r2SCAN (VASP, relaxed) gives Ga for Ge in the film (site 3, with 4 Ti and 2 Si as neighbours) at a contact of amorphous Ti0.33(Si,Ge)0.67 on Si0.5Ge0.5, sample 3 a ΔE_seg (bulk reference) of -0.203 eV, an electron Schottky barrier shift Δφ_Bn of 0.135 eV and a ΔV (doped − undoped) of 0.450 Å3.
r2SCAN (VASP, relaxed) predicts that S hopping along O-Si⁴⁺-S(for O) in amorphous SiO2, model A (around 144: Si-O-Si 174° and 131°) has an energy after the jump minus energy before of -2.38 eV and a migration energy barrier of 0.0798 eV.
PET-MAD (a learned potential, unrelaxed) gives substitutional As on Si site 3 (4 Ti and 3 Si neighbors) in layer 1 of the a-Ti0.62Si0.38/Si interface (sample 2) a ΔE_seg (bulk reference) of -0.0947 eV.
a tunnelling model on r2SCAN (VASP, relaxed) predicts that substitutional Ga on Si site 1 of plane 2, with 4 Si nearest neighbors, in sample 2 of an amorphous Ti0.33Si0.67 contact to Si has a log10 of the specific contact resistivity in Ω·cm² of -9.15.
LDA (CP2K, unrelaxed, minimal basis) gives a 3-fold supercell of the Σ5(310) grain boundary in molybdenum with sulfur replacing the host atom at the large-volume site a RA product of 0.5786 fΩ m².
LDA (CP2K, unrelaxed, basis: double-ζ polarised) predicts that a Σ17(410) molybdenum grain boundary with oxygen segregated to interstitial site 1 has a RA product of 0.8521 fΩ m².
r2SCAN (VASP, relaxed) predicts that the C-doped a-Ti0.50(Si,Ge)0.50/Si0.5Ge0.5 interface (sample 2, dopant on Si site 1 in layer 1, coordination 3 Ti + 2 Ge + 1 Si) has a ΔE_seg (bulk reference) of -0.808 eV, an electron Schottky barrier shift Δφ_Bn of 0.158 eV and a ΔV (doped − undoped) of -15.0 Å3.
r2SCAN (VASP, relaxed, spin orbit: False) predicts that substitutional B on Si site 4 (1 Hf and 4 Si neighbors) in layer 2 of the a-Hf0.50Si0.50/Si interface (sample 1) has a ΔE_seg (bulk reference) of -0.592 eV, an electron Schottky barrier shift Δφ_Bn of 0.319 eV and a ΔV (doped − undoped) of -10.3 Å3.
PET-MAD (a learned potential, unrelaxed) gives the indium impurity occupying silicon site 1 in plane 1, surrounded by 4 Si, at an amorphous Ti0.50Si0.50 contact on silicon (wide sample 4) a ΔE_seg (bulk reference) of -0.781 eV.
PET-MAD (a learned potential, unrelaxed) gives In replacing Ge at site 1 of an amorphous Ti0.50(Si,Ge)0.50 film in contact with Si0.5Ge0.5 (sample 3, coordination: 2 Ti, 1 Ge, 2 Si) a ΔE_seg (bulk reference) of 0.332 eV.
r2SCAN (VASP, relaxed) gives substitutional P on Si site 1 of plane 2, with 4 Si nearest neighbors, in sample 3 of an amorphous Ni0.50Si0.50 contact to Si a ΔE_seg (bulk reference) of -0.978 eV, an electron Schottky barrier shift Δφ_Bn of -0.562 eV and a ΔV (doped − undoped) of -0.849 Å3.
CCSD(T) at the basis limit gives the formation of H3Si–AlH–I by insertion of AlH into H3Si–I an E(separated reactants) − E(complex) of 19.12 kJ mol⁻¹, an insertion barrier ΔE‡ of 24.54 kJ mol⁻¹ and a reaction energy ΔE of -191.28 kJ mol⁻¹.
PET-MAD (a learned potential) gives a Σ9(221) grain boundary in Cu with C at interstitial site 1 and S at the tight substitutional site a segregation energy per defect of 0.0579 eV, an E_GB of 0.973 J m⁻² and an excess volume per unit area of 1.15 angstrom.
PET-MAD (a learned potential) predicts that a Σ17(410) grain boundary in Ir (structure 2) with Cl at interstitial site 1 and substitutional Cl at the large-volume site has a segregation energy per defect of -3.08 eV and an excess volume per unit area of 1.63 angstrom.
the mean of r2SCAN and BEEF-vdW gives an oxygen adlayer on an Ir(111) slab strained by +4.5% an E_ads(O) at 1/4 ML of -2.06 eV, a Δφ(θ = 1/4 ML) of -0.026 eV, an out-of-plane O vibration frequency at 1/4 monolayer of 397 cm⁻¹ and a swap energy of the two topmost layers of the oxygen-covered surface of 0.00 eV per atom.
PET-MAD (a learned potential, unrelaxed) predicts that the a-Ti0.50(Si,Ge)0.50/Si0.5Ge0.5 interface with As replacing Ge at site 1 of the amorphous film (5 Ti and 1 Ge neighbours, sample 13) has a ΔE_seg (bulk reference) of -0.687 eV.
HSE06 predicts that Sb hopping along Si³⁺-O-Si⁴⁺ at a thick rough Si(001)/SiO2 interface, model E (across 7: Si-O-Si 129°) has an E_form vs. the atom in crystalline Si of 2.46 eV and a migration energy barrier of 1.10 eV.
the mean of r2SCAN and BEEF-vdW gives the monolayer Mo/W(110) surface with oxygen adsorbed from 1000 L of O2 at 250 K an E_ad of the most recently adsorbed O atoms of -3.26 eV and an E_ads,avg(O) of -3.82 eV.
PET-MAD (a learned potential) gives an elementary carbon diffusion step from O to O past Si⁴⁺ at the interface of SiO2 with (001)-oriented silicon (structural model A, site 32, Si-O-Si bridges of 167° and 165°) an energy after the jump minus energy before of 0.464 eV and a migration energy barrier of 2.32 eV.
LDA (SIESTA, unrelaxed, minimal basis) gives a (20-21) grain boundary in Ru with O in hole 1 a RA product of 0.3641 fΩ m².
PET-MAD (a learned potential) gives a (21-30) grain boundary in Ru with C in hole 1 and C in hole 2 a segregation energy per defect of -0.914 eV, an E_GB of 0.547 J m⁻² and an excess volume per unit area of 0.498 angstrom.
r2SCAN (CP2K, on a learned potential's structure, mesh: 2) predicts that silicon diffusion from Si²⁺ via O to Si⁴⁺ in model A of the Si(001)/SiO2 interface (across-type hop 19, ∠Si–O–Si = 144°) has an E_form vs. the atom in crystalline Si of 4.26 eV and an energy after the jump minus energy before of -0.0237 eV.
HSE06 (our DFT code, free layers: 2, layers: 5, vacuum ang: 18) predicts that O/Al(1 ML)/Mo/Ti(0001) (ε = -4.5%) has an E_ads(O) at 1/4 ML of -4.09 eV, a differential O chemisorption energy (1/4 → 1/2 ML) of -5.40 eV, an O adsorption energy (θ = 1/2 → 1 ML) of -4.72 eV and a Δφ(θ = 1/4 ML) of -0.14 eV.
PET-MAD (a learned potential) predicts that B hopping along Si²⁺-O-Si⁴⁺ at a Si(001)/SiO2 interface, model A (across 25: Si-O-Si 148°) with charge +1 has a defect formation energy E_form (atom referenced to its energy in c-Si, reference host in the same charge state) of 2.03 eV and a migration energy barrier of 1.19 eV.